DFT results

LuSbI6 in C2, +1% biaxial strain in the (001) plane | HSE06+D3(BJ) | calculated VBM–CBM gap: 3.0 eV
CdHgZn4Se6 (cadmium mercury zinc selenide) in P3m1 | DFT (r2SCAN) (remark: without LO-TO splitting) | maximum zone-center phonon frequency (no LO-TO splitting): 236 1/cm
MgP2O6 in C2/m, on the lattice of MgAs2O6 | r2SCAN+D3(BJ) (remark: without LO-TO splitting) | maximum zone-center phonon frequency (no LO-TO splitting): 1234 1/cm
Hf2Mo3Pt in R-3m | HSEsol | DOS near E_F (about ±0.2 eV): 0.676 states/eV per atom
Sc5C3N in P6_3mc | hybrid DFT (HSE06) | calculated minimum direct band gap: 0.684 eV
BaPt3Ge2 (barium platinum germanide) in P6/mmm | DFT (r2SCAN) | orientationally averaged unscreened plasma frequency: 5.453 eV | ω_p (basal plane): 4.134 eV | ħω_p,c: 7.418 eV | directionally averaged resistivity–mean free path product: 13.20 10⁻¹⁶ Ω m² | basal-plane ρλ: 18.45 10⁻¹⁶ Ω m² | ρ_0 × λ (∥ c): 8.420 10⁻¹⁶ Ω m²
Mg2GeO4 (magnesium orthogermanate) in Imma | AM05+U | calculated VBM–CBM gap: 3.2 eV [expt.: Mg2GeO4 (spinel, Fd-3m): optical gap = 5.1 eV (film, spectroscopic ellipsometry)]
Pt2CuGa in P4/mmm | hybrid DFT (HSE06) (remark: without LO-TO splitting) | maximum zone-center phonon frequency (no LO-TO splitting): 214 1/cm
BaRu2GeP in I4mm | DFT (PBEsol) | basal-plane ρλ: 25.10 10⁻¹⁶ Ω m² | ρ_0 × λ (∥ c): 13.50 10⁻¹⁶ Ω m² | Poisson's ratio from the Hill-averaged bulk and shear moduli: 0.230 | longitudinal sound velocity v_l (polycrystalline): 4.465 km s⁻¹ | aggregate shear-wave velocity V_S: 2.646 km s⁻¹ | θ_D^el: 323.4 K
TiWRhAl3 in Amm2 | r2SCAN+SOC | DOS near E_F (about ±0.2 eV): 0.546 states/eV per atom
AgCu2VSe4 (silver copper vanadium selenide) in P-42m | DFT (r2SCAN) (remark: doubtful) | electron effective mass: 2.03 m0
In4BSb5 in R3m | r2SCAN+SOC | DOS near E_F (about ±0.2 eV): 0.069 states/eV per atom
LaSO3Cl in P2_1/m | DFT (r2SCAN) | formation energy per atom: -2.4 eV/atom
HfZr3CN3 in P3m1 | DFT (r2SCAN) | cell parameter a: 3.199 angstrom | unit cell dimension c: 11.02 angstrom | ρ: 8.606 g/cm3 | average distance from each atom to its closest neighbor: 2.281 angstrom
SnSi3Ge4 in P3m1, P = 0.5 GPa | DFT (r2SCAN) | DOS near E_F (about ±0.2 eV): 0.074 states/eV per atom
Pd3PtGe4 (palladium platinum germanide) in Pm | DFT (r2SCAN) (remark: without LO-TO splitting) | maximum zone-center phonon frequency (no LO-TO splitting): 240 1/cm
TaW3CN3 in Pmm2 | hybrid DFT (HSE06) | calculated VBM–CBM gap: 0.0 eV
Ag3Tl2BiO6 (silver thallium bismuth oxide) in C2/m | DFT (r2SCAN) | atomic volume: 17 Å³ per atom
TiRuW2N4 (titanium ruthenium tungsten nitride) in Amm2 | AM05 | calculated VBM–CBM gap: 0.0 eV
intermetallic VW in Fd-3m | DFT (r2SCAN) | formation energy per atom: -0.1 eV/atom
Ti4Bi2Sb5As in Amm2, (010) plane strained biaxially by +1.2% | hybrid DFT (HSE06) | calculated VBM–CBM gap: 0.0 eV
intermetallic Mg3Sr in Fm-3m | DFT (PBEsol) (remark: doubtful: the k-mesh, or the interpolation on it, may be too coarse) | DOS near E_F (about ±0.2 eV): 0.681 states/eV per atom | average electron speed at the Fermi level: 5.188 10⁵ m/s
SrCu2SiSe4 in I-42m | hybrid DFT (HSE06) | formation energy per atom: -0.9 eV/atom
AgInSiS4 in I-4 | DFT (r2SCAN) | softest optical mode frequency at q = 0 (negative if unstable): 53.85 1/cm | direction-averaged lattice contribution to the thermal conductivity at room temperature: 2.269 W/m-K | phonon thermal conductivity κ_ph in the plane normal to c at room temperature: 2.299 W/m-K | c-axis component of the lattice thermal conductivity tensor at room temperature: 2.209 W/m-K | direction-averaged lattice contribution to the thermal conductivity at room temperature with every element isotopically pure: 2.285 W/m-K
SrLaAg2Si2 (strontium lanthanum silver silicide) in P-3m1 | vdW-DF-cx | atomic volume: 24 Å³ per atom
Ga4As2PSb in I-4 | hybrid DFT (HSE06) | softest optical mode frequency at q = 0 (negative if unstable): 79.20 1/cm
ScBi2SbS6 in P1 | DFT (LDA) | atomic volume: 25 Å³ per atom
MgVCl6 in R-3, on the lattice of MgCrCl6 | DFT (r2SCAN) (remark: doubtful: the run may have ended in a false, metastable or unconverged electronic or spin state) | softest optical mode frequency at q = 0 (negative if unstable): -303.7 1/cm
L12 PtPd3 in Pm-3m, (001) plane strained biaxially by -1% | hybrid DFT (HSE06) (remark: without LO-TO splitting) | maximum zone-center phonon frequency (no LO-TO splitting): 223 1/cm
Ti2N2O in Cmc21 | GAM | θ_D^el: 444.1 K
CsCaH2F in P4/mmm | SOGGA | θ_D^el: 325.0 K
intermetallic TaAlSn in Imma | vdW-DF-cx (remark: doubtful: it includes the strain energy of another functional's geometry) | formation energy per atom: 0.1 eV/atom